crystal, symmetry, theory, remark, top optical phonon [cm-1]
ordered Ta0.2Nb0.8, R-3m, MACE-MPA-0 (machine-learned potential), doubtful: it relaxed to a cell whose proportions differ from the given one's by over 8%; without LO-TO splitting, 203
CaCuSi3, I4mm, hybrid DFT (HSE06), without LO-TO splitting, 401